Relaxed structures from a DFT study of these cases:
- the etch step (*C)2(*CH)CH + Cl2(g) → (*C)2CHCl + *CHCl (Cl2 breaking the C-C dimer bond) on diamond(100)-(2×1), with one H on each dimer atom
- the etch step Cl2(g) → 2 Cl (near the surface, with no covalent bond to it), with none of the surface's bonds parted (the first reaction of Cl2 near the C-C dimer bond of (*C)2(*CH)CH) on diamond(100)-(2×1), with one H on each dimer atom

They can include metastable forms and reference structures, such as a clean host or a free molecule. Learned potentials proposed many of the starting structures, and made any amorphous part.

A slab (C128Cl2H32), relaxed in r2SCAN+rVV10 with the first 64 atoms held:
162
Lattice="10.0616 0 0 0 10.0616 0 0 0 22.5" pbc="T T F"
H 0 0.053 6
H 2.515 0.054 6
H 5.031 0.055 6
H 7.546 0.054 6
H 0 2.539 6.028
H 2.516 2.54 6.028
H 5.031 2.541 6.029
H 7.546 2.54 6.028
H 0 5.085 6
H 2.516 5.085 6
H 5.031 5.085 6.001
H 7.546 5.085 6
H 0 7.57 6.028
H 2.517 7.57 6.029
H 5.031 7.57 6.028
H 7.544 7.57 6.029
C 0 0.473 7.012
C 2.515 0.473 7.012
C 5.031 0.474 7.012
C 7.546 0.473 7.012
C 0 2.096 7.029
C 2.515 2.097 7.029
C 5.031 2.097 7.03
C 7.546 2.097 7.029
C 0 5.504 7.012
C 2.515 5.504 7.012
C 5.031 5.504 7.012
C 7.546 5.504 7.012
C 0 7.127 7.03
C 2.516 7.127 7.03
C 5.031 7.127 7.029
C 7.546 7.127 7.03
C 1.258 0.11 7.818
C 3.773 0.11 7.818
C 6.288 0.11 7.818
C 8.804 0.11 7.818
C 1.258 2.446 7.843
C 3.773 2.446 7.844
C 6.289 2.446 7.844
C 8.804 2.446 7.843
C 1.258 5.141 7.818
C 3.773 5.141 7.819
C 6.288 5.141 7.819
C 8.804 5.141 7.818
C 1.258 7.477 7.843
C 3.774 7.477 7.843
C 6.288 7.477 7.843
C 8.804 7.477 7.843
C 1.258 3.808 8.638
C 3.773 3.808 8.638
C 6.289 3.808 8.638
C 8.804 3.808 8.638
C 1.258 8.839 8.638
C 3.773 8.839 8.638
C 6.288 8.839 8.638
C 8.804 8.839 8.638
C 1.258 1.258 8.823
C 3.773 1.258 8.823
C 6.288 1.258 8.823
C 8.804 1.258 8.823
C 1.258 6.289 8.823
C 3.773 6.289 8.824
C 6.288 6.289 8.824
C 8.804 6.289 8.823
C 0.005 3.807 9.555
C 2.515 3.808 9.562
C 5.025 3.807 9.555
C 7.546 3.808 9.558
C 2.516 8.839 9.563
C 5.036 8.836 9.571
C 7.546 8.836 9.573
C 10.057 8.836 9.571
C 0.005 1.262 9.667
C 2.516 1.26 9.674
C 5.026 1.262 9.667
C 7.546 1.26 9.671
C 2.515 6.292 9.674
C 5.035 6.295 9.681
C 7.546 6.294 9.683
C 10.057 6.295 9.681
C 0.006 2.555 10.446
C 5.025 2.555 10.446
C 7.546 2.555 10.448
C 2.515 2.555 10.454
C 2.516 7.586 10.456
C 5.045 7.585 10.487
C 7.546 7.584 10.491
C 10.047 7.585 10.487
C 0.009 0.012 10.556
C 2.516 0.008 10.568
C 5.022 0.012 10.556
C 7.546 0.007 10.563
C 0.009 5.033 10.555
C 2.515 5.039 10.568
C 5.022 5.033 10.555
C 7.546 5.036 10.561
C 1.26 2.558 11.304
C 3.771 2.558 11.304
C 6.28 2.557 11.29
C 8.812 2.557 11.29
C 1.257 7.588 11.313
C 3.774 7.588 11.313
C 6.33 7.586 11.385
C 8.762 7.586 11.384
C 1.261 0.009 11.492
C 3.77 0.009 11.491
C 6.259 0.02 11.467
C 8.833 0.02 11.468
C 1.261 5.038 11.491
C 3.77 5.038 11.491
C 6.26 5.024 11.466
C 8.833 5.024 11.465
C 1.26 1.371 12.285
C 3.771 1.371 12.286
C 6.275 1.38 12.266
C 8.817 1.38 12.266
C 1.26 3.706 12.309
C 3.771 3.706 12.31
C 6.275 3.697 12.288
C 8.818 3.697 12.288
C 1.261 6.401 12.29
C 3.77 6.401 12.29
C 6.273 6.361 12.326
C 8.82 6.361 12.325
C 1.261 8.737 12.314
C 3.77 8.736 12.314
C 6.272 8.777 12.35
C 8.82 8.777 12.35
C 0.002 1.722 13.096
C 2.515 1.721 13.1
C 5.029 1.722 13.096
C 7.546 1.752 13.071
C 0.001 3.342 13.112
C 2.515 3.343 13.117
C 5.029 3.342 13.112
C 7.546 3.319 13.085
C 0.015 6.747 13.121
C 5.016 6.747 13.121
C 2.515 6.75 13.103
C 0.015 8.378 13.138
C 2.515 8.375 13.121
C 5.016 8.377 13.138
H 7.546 0.014 13.209
H 7.547 5.066 13.203
C 7.546 6.115 13.151
C 7.546 9.026 13.173
H 2.516 1.279 14.102
H 5.043 1.276 14.094
H 10.049 1.276 14.095
H 7.546 1.39 14.102
H 7.546 3.671 14.12
H 2.515 3.763 14.127
H 5.044 3.767 14.12
H 10.048 3.767 14.12
H 0.04 6.32 14.124
H 2.515 6.311 14.105
H 4.992 6.321 14.125
H 2.516 8.793 14.132
H 0.037 8.782 14.151
H 4.993 8.782 14.151
Cl 7.547 6.156 14.984
Cl 7.546 9.013 15.006

A slab (C128Cl2H32), relaxed in r2SCAN+rVV10 with the first 64 atoms held:
162
Lattice="10.0616 0 0 0 10.0616 0 0 0 25" pbc="T T F"
H 0 0.053 6.001
H 2.515 0.054 6
H 5.031 0.055 6
H 7.546 0.054 6
H 0 2.539 6.028
H 2.516 2.54 6.028
H 5.031 2.541 6.029
H 7.546 2.54 6.028
H 0 5.085 6
H 2.516 5.085 6
H 5.031 5.085 6.001
H 7.546 5.085 6
H 0 7.57 6.028
H 2.517 7.57 6.029
H 5.031 7.57 6.028
H 7.544 7.57 6.029
C 0 0.473 7.012
C 2.515 0.473 7.011
C 5.031 0.474 7.012
C 7.546 0.473 7.011
C 0 2.096 7.029
C 2.515 2.097 7.029
C 5.031 2.097 7.03
C 7.546 2.097 7.029
C 0 5.504 7.012
C 2.515 5.504 7.012
C 5.031 5.504 7.012
C 7.546 5.504 7.012
C 0 7.127 7.03
C 2.516 7.127 7.03
C 5.031 7.127 7.029
C 7.546 7.127 7.03
C 1.258 0.11 7.818
C 3.773 0.11 7.818
C 6.288 0.11 7.818
C 8.804 0.11 7.818
C 1.258 2.446 7.843
C 3.773 2.446 7.844
C 6.289 2.446 7.844
C 8.804 2.446 7.843
C 1.258 5.141 7.818
C 3.773 5.141 7.819
C 6.288 5.141 7.819
C 8.804 5.141 7.818
C 1.258 7.477 7.843
C 3.774 7.477 7.843
C 6.288 7.477 7.843
C 8.804 7.477 7.843
C 1.258 3.808 8.638
C 3.773 3.808 8.638
C 6.289 3.808 8.638
C 8.804 3.808 8.638
C 1.258 8.839 8.638
C 3.773 8.839 8.638
C 6.288 8.839 8.638
C 8.804 8.839 8.638
C 1.258 1.258 8.823
C 3.773 1.258 8.823
C 6.288 1.258 8.823
C 8.804 1.258 8.823
C 1.258 6.289 8.823
C 3.773 6.289 8.824
C 6.288 6.289 8.824
C 8.804 6.289 8.823
C 0 3.809 9.563
C 2.515 3.809 9.563
C 5.031 3.809 9.563
C 7.546 3.809 9.563
C 0 8.839 9.563
C 2.516 8.839 9.563
C 5.031 8.839 9.563
C 7.546 8.839 9.563
C 0 1.261 9.675
C 2.515 1.261 9.675
C 5.031 1.261 9.675
C 7.546 1.261 9.675
C 0 6.292 9.675
C 2.515 6.292 9.675
C 5.031 6.291 9.675
C 7.546 6.292 9.675
C 0 2.556 10.457
C 2.515 2.556 10.457
C 5.031 2.556 10.457
C 7.546 2.556 10.457
C 0 7.587 10.457
C 2.515 7.587 10.457
C 5.031 7.586 10.457
C 7.546 7.587 10.457
C 0 0.008 10.568
C 2.515 0.008 10.568
C 5.031 0.008 10.568
C 7.546 0.008 10.568
C 0 5.039 10.569
C 2.515 5.039 10.569
C 5.031 5.039 10.569
C 7.546 5.039 10.569
C 1.258 2.559 11.308
C 3.773 2.558 11.308
C 6.288 2.558 11.308
C 8.804 2.558 11.308
C 1.258 7.589 11.308
C 3.773 7.589 11.308
C 6.288 7.589 11.308
C 8.804 7.589 11.308
C 1.258 0.009 11.494
C 3.773 0.009 11.494
C 6.289 0.009 11.494
C 8.804 0.009 11.494
C 1.258 5.04 11.494
C 3.773 5.04 11.494
C 6.289 5.04 11.495
C 8.804 5.04 11.494
C 1.258 1.371 12.289
C 3.773 1.371 12.289
C 6.289 1.371 12.288
C 8.804 1.371 12.288
C 1.258 3.707 12.313
C 3.773 3.707 12.313
C 6.289 3.707 12.313
C 8.804 3.707 12.313
C 1.258 6.402 12.289
C 3.773 6.402 12.289
C 6.289 6.402 12.289
C 8.804 6.402 12.289
C 1.258 8.738 12.313
C 3.773 8.738 12.313
C 6.289 8.738 12.313
C 8.804 8.738 12.313
C 0 1.721 13.102
C 2.515 1.721 13.102
C 5.031 1.721 13.102
C 7.546 1.721 13.102
C 0 3.344 13.12
C 2.515 3.344 13.12
C 5.031 3.344 13.12
C 7.546 3.343 13.12
C 0 6.753 13.103
C 2.515 6.752 13.103
C 5.031 6.753 13.103
C 7.546 6.753 13.103
C 0 8.375 13.119
C 2.515 8.375 13.119
C 5.031 8.376 13.119
C 7.546 8.375 13.119
H 2.515 1.28 14.104
H 5.033 1.28 14.104
H 7.546 1.28 14.102
H 10.06 1.28 14.104
H -0.001 3.763 14.131
H 2.515 3.763 14.131
H 5.031 3.763 14.131
H 7.546 3.761 14.132
H 0 6.312 14.105
H 2.515 6.312 14.105
H 5.031 6.312 14.105
H 7.546 6.313 14.105
H 2.515 8.795 14.131
H 5.033 8.795 14.13
H 7.546 8.794 14.129
H 10.06 8.795 14.13
Cl 6.547 0.085 16.63
Cl 8.539 0.076 16.631

A slab (C128Cl2H32), relaxed in r2SCAN+rVV10 with the first 64 atoms held:
162
Lattice="10.0616 0 0 0 10.0616 0 0 0 25" pbc="T T F"
H 0 0.053 6.001
H 2.515 0.054 6
H 5.031 0.055 6
H 7.546 0.054 6
H 0 2.539 6.028
H 2.516 2.54 6.028
H 5.031 2.541 6.029
H 7.546 2.54 6.028
H 0 5.085 6
H 2.516 5.085 6
H 5.031 5.085 6.001
H 7.546 5.085 6
H 0 7.57 6.028
H 2.517 7.57 6.029
H 5.031 7.57 6.028
H 7.544 7.57 6.029
C 0 0.473 7.012
C 2.515 0.473 7.011
C 5.031 0.474 7.012
C 7.546 0.473 7.011
C 0 2.096 7.029
C 2.515 2.097 7.029
C 5.031 2.097 7.03
C 7.546 2.097 7.029
C 0 5.504 7.012
C 2.515 5.504 7.012
C 5.031 5.504 7.012
C 7.546 5.504 7.012
C 0 7.127 7.03
C 2.516 7.127 7.03
C 5.031 7.127 7.029
C 7.546 7.127 7.03
C 1.258 0.11 7.818
C 3.773 0.11 7.818
C 6.288 0.11 7.818
C 8.804 0.11 7.818
C 1.258 2.446 7.843
C 3.773 2.446 7.844
C 6.289 2.446 7.844
C 8.804 2.446 7.843
C 1.258 5.141 7.818
C 3.773 5.141 7.819
C 6.288 5.141 7.819
C 8.804 5.141 7.818
C 1.258 7.477 7.843
C 3.774 7.477 7.843
C 6.288 7.477 7.843
C 8.804 7.477 7.843
C 1.258 3.808 8.638
C 3.773 3.808 8.638
C 6.289 3.808 8.638
C 8.804 3.808 8.638
C 1.258 8.839 8.638
C 3.773 8.839 8.638
C 6.288 8.839 8.638
C 8.804 8.839 8.638
C 1.258 1.258 8.823
C 3.773 1.258 8.823
C 6.288 1.258 8.823
C 8.804 1.258 8.823
C 1.258 6.289 8.823
C 3.773 6.289 8.824
C 6.288 6.289 8.824
C 8.804 6.289 8.823
C 0 3.809 9.563
C 2.515 3.809 9.563
C 5.031 3.809 9.564
C 7.546 3.809 9.563
C 0 8.839 9.563
C 2.516 8.839 9.563
C 5.031 8.839 9.563
C 7.546 8.839 9.563
C 0 1.261 9.675
C 2.515 1.261 9.675
C 5.031 1.261 9.675
C 7.546 1.261 9.675
C 0 6.292 9.675
C 2.516 6.292 9.675
C 5.031 6.291 9.675
C 7.546 6.292 9.675
C 0 2.556 10.457
C 2.515 2.556 10.457
C 5.031 2.556 10.457
C 7.546 2.556 10.457
C 0 7.587 10.457
C 2.516 7.587 10.457
C 5.031 7.586 10.457
C 7.546 7.587 10.457
C 0 0.008 10.568
C 2.516 0.008 10.568
C 5.031 0.008 10.568
C 7.546 0.008 10.568
C 0 5.039 10.569
C 2.515 5.039 10.569
C 5.031 5.039 10.569
C 7.546 5.039 10.569
C 1.258 2.559 11.308
C 3.773 2.558 11.308
C 6.289 2.559 11.308
C 8.804 2.559 11.308
C 1.258 7.589 11.308
C 3.773 7.589 11.308
C 6.288 7.589 11.308
C 8.804 7.589 11.308
C 1.258 0.009 11.494
C 3.773 0.009 11.494
C 6.289 0.009 11.494
C 8.804 0.009 11.494
C 1.258 5.04 11.494
C 3.773 5.04 11.495
C 6.288 5.04 11.494
C 8.804 5.04 11.494
C 1.258 1.371 12.289
C 3.773 1.371 12.289
C 6.288 1.371 12.289
C 8.804 1.371 12.289
C 1.258 3.707 12.313
C 3.773 3.707 12.313
C 6.288 3.707 12.313
C 8.804 3.707 12.313
C 1.258 6.402 12.289
C 3.773 6.402 12.29
C 6.288 6.402 12.289
C 8.804 6.402 12.29
C 1.258 8.738 12.312
C 3.773 8.738 12.313
C 6.288 8.738 12.312
C 8.804 8.738 12.313
C 0 1.721 13.102
C 2.515 1.721 13.103
C 5.031 1.721 13.103
C 7.546 1.722 13.101
C 0 3.344 13.119
C 2.515 3.344 13.12
C 5.031 3.344 13.12
C 7.546 3.344 13.119
C 0 6.753 13.103
C 2.515 6.753 13.103
C 5.031 6.753 13.103
C 7.546 6.753 13.102
C 0.001 8.375 13.119
C 2.515 8.376 13.12
C 5.031 8.376 13.12
C 7.546 8.375 13.118
H 0.001 1.278 14.103
H 2.515 1.28 14.105
H 5.032 1.28 14.105
H 7.546 1.278 14.103
H 0 3.764 14.131
H 2.515 3.764 14.131
H 5.031 3.764 14.131
H 7.546 3.765 14.131
H 0 6.315 14.106
H 2.515 6.312 14.105
H 5.031 6.313 14.106
H 7.546 6.315 14.106
H 0.002 8.795 14.129
H 2.514 8.795 14.131
H 5.033 8.795 14.131
H 7.543 8.795 14.128
Cl 8.749 9.959 16.495
Cl 8.742 7.988 16.805

A slab (C128Cl2H32), relaxed in r2SCAN+rVV10 with the first 64 atoms held:
162
Lattice="10.0616 0 0 0 10.0616 0 0 0 25" pbc="T T F"
H 0 0.053 6.001
H 2.515 0.054 6
H 5.031 0.055 6
H 7.546 0.054 6
H 0 2.539 6.028
H 2.516 2.54 6.028
H 5.031 2.541 6.029
H 7.546 2.54 6.028
H 0 5.085 6
H 2.516 5.085 6
H 5.031 5.085 6.001
H 7.546 5.085 6
H 0 7.57 6.028
H 2.517 7.57 6.029
H 5.031 7.57 6.028
H 7.544 7.57 6.029
C 0 0.473 7.012
C 2.515 0.473 7.011
C 5.031 0.474 7.012
C 7.546 0.473 7.011
C 0 2.096 7.029
C 2.515 2.097 7.029
C 5.031 2.097 7.03
C 7.546 2.097 7.029
C 0 5.504 7.012
C 2.515 5.504 7.012
C 5.031 5.504 7.012
C 7.546 5.504 7.012
C 0 7.127 7.03
C 2.516 7.127 7.03
C 5.031 7.127 7.029
C 7.546 7.127 7.03
C 1.258 0.11 7.818
C 3.773 0.11 7.818
C 6.288 0.11 7.818
C 8.804 0.11 7.818
C 1.258 2.446 7.843
C 3.773 2.446 7.844
C 6.289 2.446 7.844
C 8.804 2.446 7.843
C 1.258 5.141 7.818
C 3.773 5.141 7.819
C 6.288 5.141 7.819
C 8.804 5.141 7.818
C 1.258 7.477 7.843
C 3.774 7.477 7.843
C 6.288 7.477 7.843
C 8.804 7.477 7.843
C 1.258 3.808 8.638
C 3.773 3.808 8.638
C 6.289 3.808 8.638
C 8.804 3.808 8.638
C 1.258 8.839 8.638
C 3.773 8.839 8.638
C 6.288 8.839 8.638
C 8.804 8.839 8.638
C 1.258 1.258 8.823
C 3.773 1.258 8.823
C 6.288 1.258 8.823
C 8.804 1.258 8.823
C 1.258 6.289 8.823
C 3.773 6.289 8.824
C 6.288 6.289 8.824
C 8.804 6.289 8.823
C 0 3.808 9.563
C 2.515 3.809 9.563
C 5.031 3.808 9.563
C 7.546 3.808 9.563
C 0 8.84 9.563
C 2.516 8.84 9.563
C 5.031 8.84 9.563
C 7.546 8.84 9.563
C 0 1.261 9.675
C 2.515 1.261 9.675
C 5.031 1.261 9.675
C 7.546 1.261 9.675
C 0 6.292 9.675
C 2.515 6.292 9.675
C 5.031 6.291 9.675
C 7.546 6.292 9.675
C 0 2.556 10.457
C 2.515 2.556 10.457
C 5.031 2.556 10.457
C 7.546 2.556 10.457
C 0.001 7.586 10.456
C 2.516 7.587 10.457
C 5.03 7.586 10.457
C 7.546 7.587 10.456
C 0 0.009 10.569
C 2.515 0.009 10.569
C 5.031 0.009 10.569
C 7.546 0.009 10.569
C 0.001 5.039 10.568
C 2.515 5.039 10.569
C 5.03 5.039 10.569
C 7.546 5.039 10.568
C 1.258 2.558 11.308
C 3.773 2.558 11.309
C 6.289 2.558 11.308
C 8.804 2.558 11.308
C 1.258 7.589 11.308
C 3.773 7.589 11.309
C 6.289 7.592 11.307
C 8.804 7.591 11.306
C 1.258 0.009 11.495
C 3.773 0.009 11.495
C 6.289 0.01 11.494
C 8.804 0.01 11.494
C 1.258 5.04 11.494
C 3.773 5.039 11.495
C 6.288 5.039 11.493
C 8.804 5.039 11.493
C 1.258 1.371 12.29
C 3.773 1.371 12.29
C 6.289 1.372 12.29
C 8.804 1.372 12.29
C 1.258 3.707 12.314
C 3.773 3.707 12.314
C 6.288 3.707 12.313
C 8.804 3.707 12.313
C 1.258 6.402 12.289
C 3.773 6.402 12.289
C 6.287 6.4 12.286
C 8.806 6.4 12.286
C 1.258 8.738 12.314
C 3.773 8.738 12.314
C 6.288 8.739 12.313
C 8.804 8.738 12.313
C 0 1.722 13.103
C 2.515 1.722 13.103
C 5.031 1.722 13.103
C 7.546 1.722 13.103
C 0 3.345 13.12
C 2.515 3.345 13.12
C 5.031 3.345 13.12
C 7.546 3.345 13.12
C 0 6.752 13.102
C 2.515 6.752 13.103
C 5.031 6.752 13.102
C 7.546 6.755 13.087
C 0 8.375 13.12
C 2.515 8.375 13.12
C 5.031 8.375 13.12
C 7.546 8.375 13.119
H 0 1.282 14.106
H 2.515 1.281 14.105
H 5.031 1.282 14.105
H 7.546 1.282 14.106
H 2.515 3.763 14.131
H 5.032 3.764 14.132
H 7.547 3.765 14.132
H 10.06 3.764 14.132
H 2.515 6.312 14.105
H 5.034 6.311 14.104
H 7.541 6.291 14.088
H 10.059 6.311 14.104
H 2.515 8.794 14.132
H 5.033 8.792 14.132
H 7.546 8.786 14.133
H 10.06 8.791 14.133
Cl 7.868 6.466 16.287
Cl 8.088 6.462 18.299

A slab (C128Cl2H32), relaxed in r2SCAN+rVV10 with the first 64 atoms held:
162
Lattice="10.0616 0 0 0 10.0616 0 0 0 25" pbc="T T F"
H 0 0.053 6.001
H 2.515 0.054 6
H 5.031 0.055 6
H 7.546 0.054 6
H 0 2.539 6.028
H 2.516 2.54 6.028
H 5.031 2.541 6.029
H 7.546 2.54 6.028
H 0 5.085 6
H 2.516 5.085 6
H 5.031 5.085 6.001
H 7.546 5.085 6
H 0 7.57 6.028
H 2.517 7.57 6.029
H 5.031 7.57 6.028
H 7.544 7.57 6.029
C 0 0.473 7.012
C 2.515 0.473 7.011
C 5.031 0.474 7.012
C 7.546 0.473 7.011
C 0 2.096 7.029
C 2.515 2.097 7.029
C 5.031 2.097 7.03
C 7.546 2.097 7.029
C 0 5.504 7.012
C 2.515 5.504 7.012
C 5.031 5.504 7.012
C 7.546 5.504 7.012
C 0 7.127 7.03
C 2.516 7.127 7.03
C 5.031 7.127 7.029
C 7.546 7.127 7.03
C 1.258 0.11 7.818
C 3.773 0.11 7.818
C 6.288 0.11 7.818
C 8.804 0.11 7.818
C 1.258 2.446 7.843
C 3.773 2.446 7.844
C 6.289 2.446 7.844
C 8.804 2.446 7.843
C 1.258 5.141 7.818
C 3.773 5.141 7.819
C 6.288 5.141 7.819
C 8.804 5.141 7.818
C 1.258 7.477 7.843
C 3.774 7.477 7.843
C 6.288 7.477 7.843
C 8.804 7.477 7.843
C 1.258 3.808 8.638
C 3.773 3.808 8.638
C 6.289 3.808 8.638
C 8.804 3.808 8.638
C 1.258 8.839 8.638
C 3.773 8.839 8.638
C 6.288 8.839 8.638
C 8.804 8.839 8.638
C 1.258 1.258 8.823
C 3.773 1.258 8.823
C 6.288 1.258 8.823
C 8.804 1.258 8.823
C 1.258 6.289 8.823
C 3.773 6.289 8.824
C 6.288 6.289 8.824
C 8.804 6.289 8.823
C 0 3.809 9.563
C 2.515 3.809 9.563
C 5.031 3.809 9.563
C 7.546 3.809 9.563
C 0 8.839 9.563
C 2.516 8.839 9.563
C 5.031 8.839 9.563
C 7.546 8.839 9.563
C 0 1.261 9.675
C 2.515 1.261 9.675
C 5.031 1.261 9.675
C 7.546 1.261 9.675
C 0 6.292 9.675
C 2.515 6.292 9.675
C 5.031 6.291 9.675
C 7.546 6.292 9.675
C 0 2.556 10.457
C 2.515 2.556 10.457
C 5.031 2.556 10.457
C 7.546 2.556 10.457
C 0 7.587 10.457
C 2.515 7.587 10.457
C 5.031 7.587 10.457
C 7.546 7.587 10.457
C 0 0.008 10.569
C 2.515 0.008 10.569
C 5.031 0.008 10.569
C 7.546 0.008 10.569
C 0 5.039 10.569
C 2.515 5.039 10.569
C 5.031 5.039 10.569
C 7.546 5.039 10.569
C 1.258 2.558 11.308
C 3.773 2.558 11.308
C 6.289 2.558 11.308
C 8.804 2.558 11.308
C 1.258 7.589 11.308
C 3.773 7.589 11.308
C 6.289 7.589 11.308
C 8.804 7.589 11.308
C 1.258 0.009 11.494
C 3.773 0.009 11.494
C 6.289 0.009 11.494
C 8.804 0.009 11.494
C 1.258 5.04 11.494
C 3.773 5.04 11.494
C 6.289 5.04 11.494
C 8.804 5.04 11.494
C 1.258 1.371 12.289
C 3.773 1.371 12.289
C 6.288 1.371 12.289
C 8.804 1.371 12.289
C 1.258 3.707 12.313
C 3.773 3.707 12.313
C 6.289 3.707 12.313
C 8.804 3.707 12.313
C 1.258 6.402 12.289
C 3.773 6.402 12.289
C 6.288 6.402 12.289
C 8.804 6.402 12.289
C 1.258 8.738 12.313
C 3.773 8.738 12.313
C 6.288 8.738 12.313
C 8.804 8.738 12.313
C 0 1.721 13.102
C 2.516 1.722 13.103
C 5.031 1.722 13.103
C 7.546 1.722 13.102
C 0 3.344 13.119
C 2.516 3.345 13.119
C 5.031 3.345 13.119
C 7.546 3.344 13.119
C 0 6.752 13.102
C 2.515 6.752 13.102
C 5.031 6.752 13.102
C 7.546 6.752 13.103
C 0 8.375 13.12
C 2.516 8.375 13.119
C 5.031 8.375 13.12
C 7.546 8.375 13.12
H 0 1.28 14.105
H 2.516 1.281 14.105
H 5.032 1.283 14.106
H 7.546 1.281 14.105
H 0 3.764 14.131
H 2.518 3.764 14.131
H 5.031 3.764 14.129
H 7.545 3.764 14.13
H 0 6.311 14.105
H 2.517 6.311 14.104
H 5.031 6.311 14.103
H 7.544 6.311 14.105
H 0 8.794 14.131
H 2.517 8.793 14.131
H 5.031 8.794 14.131
H 7.545 8.794 14.131
Cl 6.034 4.956 16.656
Cl 4.048 5.108 16.678

A slab (C128Cl2H32), relaxed in r2SCAN+rVV10 with the first 64 atoms held:
162
Lattice="10.0616 0 0 0 10.0616 0 0 0 22.5" pbc="T T F"
H 0 0.053 6
H 2.515 0.054 6
H 5.031 0.055 6
H 7.546 0.054 6
H 0 2.539 6.028
H 2.516 2.54 6.028
H 5.031 2.541 6.029
H 7.546 2.54 6.028
H 0 5.085 6
H 2.516 5.085 6
H 5.031 5.085 6.001
H 7.546 5.085 6
H 0 7.57 6.028
H 2.517 7.57 6.029
H 5.031 7.57 6.028
H 7.544 7.57 6.029
C 0 0.473 7.012
C 2.515 0.473 7.012
C 5.031 0.474 7.012
C 7.546 0.473 7.012
C 0 2.096 7.029
C 2.515 2.097 7.029
C 5.031 2.097 7.03
C 7.546 2.097 7.029
C 0 5.504 7.012
C 2.515 5.504 7.012
C 5.031 5.504 7.012
C 7.546 5.504 7.012
C 0 7.127 7.03
C 2.516 7.127 7.03
C 5.031 7.127 7.029
C 7.546 7.127 7.03
C 1.258 0.11 7.818
C 3.773 0.11 7.818
C 6.288 0.11 7.818
C 8.804 0.11 7.818
C 1.258 2.446 7.843
C 3.773 2.446 7.844
C 6.289 2.446 7.844
C 8.804 2.446 7.843
C 1.258 5.141 7.818
C 3.773 5.141 7.819
C 6.288 5.141 7.819
C 8.804 5.141 7.818
C 1.258 7.477 7.843
C 3.774 7.477 7.843
C 6.288 7.477 7.843
C 8.804 7.477 7.843
C 1.258 3.808 8.638
C 3.773 3.808 8.638
C 6.289 3.808 8.638
C 8.804 3.808 8.638
C 1.258 8.839 8.638
C 3.773 8.839 8.638
C 6.288 8.839 8.638
C 8.804 8.839 8.638
C 1.258 1.258 8.823
C 3.773 1.258 8.823
C 6.288 1.258 8.823
C 8.804 1.258 8.823
C 1.258 6.289 8.823
C 3.773 6.289 8.824
C 6.288 6.289 8.824
C 8.804 6.289 8.823
C 0.006 3.807 9.554
C 2.515 3.809 9.563
C 5.025 3.807 9.555
C 7.546 3.807 9.556
C 2.516 8.839 9.563
C 5.037 8.837 9.572
C 7.546 8.838 9.572
C 10.056 8.837 9.572
C 0.005 1.261 9.668
C 2.516 1.261 9.674
C 5.026 1.261 9.668
C 7.546 1.26 9.669
C 2.515 6.292 9.675
C 5.036 6.294 9.682
C 7.546 6.293 9.682
C 10.057 6.295 9.682
C 0.007 2.555 10.444
C 5.024 2.555 10.445
C 7.546 2.555 10.444
C 2.515 2.555 10.454
C 2.516 7.587 10.457
C 5.046 7.585 10.488
C 7.546 7.586 10.488
C 10.047 7.586 10.488
C 0.005 0.012 10.56
C 2.516 0.008 10.568
C 5.026 0.012 10.56
C 7.546 0.011 10.563
C 0.009 5.032 10.555
C 2.515 5.039 10.569
C 5.022 5.032 10.555
C 7.546 5.033 10.558
C 1.26 2.557 11.304
C 3.771 2.557 11.304
C 6.279 2.554 11.285
C 8.814 2.554 11.285
C 1.256 7.59 11.314
C 3.775 7.589 11.314
C 6.333 7.589 11.382
C 8.759 7.589 11.381
C 1.26 0.01 11.492
C 3.771 0.01 11.492
C 6.27 0.027 11.475
C 8.822 0.027 11.475
C 1.26 5.038 11.492
C 3.771 5.038 11.492
C 6.262 5.017 11.463
C 8.831 5.017 11.463
C 1.258 1.371 12.285
C 3.772 1.371 12.286
C 6.281 1.375 12.26
C 8.812 1.375 12.26
C 1.259 3.705 12.31
C 3.772 3.705 12.31
C 6.276 3.691 12.285
C 8.816 3.691 12.285
C 1.259 6.403 12.291
C 3.771 6.403 12.291
C 6.278 6.35 12.326
C 8.815 6.35 12.325
C 1.26 8.739 12.315
C 3.771 8.739 12.315
C 6.283 8.809 12.35
C 8.809 8.81 12.35
C 7.546 1.735 13.044
C 2.515 1.72 13.1
C 5.033 1.719 13.093
C 10.059 1.719 13.093
C -0.001 3.338 13.11
C 2.515 3.342 13.118
C 5.032 3.338 13.11
C 7.546 3.297 13.075
C 7.546 6.067 13.15
C 0.01 6.749 13.12
C 5.021 6.749 13.12
C 2.515 6.752 13.105
C 0.009 8.386 13.135
C 2.515 8.377 13.122
C 5.022 8.386 13.135
C 7.546 8.73 13.195
H 7.546 5.026 13.286
H 7.546 7.768 13.625
H 2.515 1.279 14.102
H 5.049 1.274 14.092
H 10.042 1.274 14.092
H 7.546 1.363 14.051
H 7.546 3.63 14.118
H 2.515 3.761 14.128
H 5.048 3.763 14.119
H 10.044 3.763 14.119
H 0.038 6.327 14.125
H 2.515 6.312 14.107
H 4.994 6.327 14.125
H 0.032 8.788 14.149
H 2.516 8.795 14.133
H 4.999 8.788 14.15
Cl 7.546 9.496 14.878
Cl 7.547 6.278 15.023
